## baddeleyite-type hafnium oxide, Cr-on-Hf substitution, charge -2, spin 2, about C1 symmetry, nucleus: O with 2 Hf at 1.95 to 1.96 Å, 2.61 Å from the atom with the most spin
r2SCAN on HSE06 geometries results
remark: in a test radical the isotropic part was over 25% off the all-electron value
isotropic hyperfine parameter a for ¹⁷O: -5.84 MHz
uniaxial hyperfine constant b of the oxygen-17 nucleus (A∥ = a + 2b): -1.03 MHz

## alpha-quartz silica (P3$_2$21), Ag-on-Si substitution, charge 0, spin 1/2, about C2 symmetry, nucleus: O with 1 Si at 1.65 Å and 1 Ag at 2.05 Å, with the most spin, mean of 2 alike
PBEsol on HSE06 geometries results
remark: HSE06, which gave the structure, may spread the hole too far
isotropic hyperfine parameter a for ¹⁷O: -13.1 MHz
uniaxial hyperfine constant b of the oxygen-17 nucleus (A∥ = a + 2b): -51.7 MHz
¹⁷O quadrupole coupling constant: -8.92 MHz
net spin within the atom's Voronoi cell: 0.317 electrons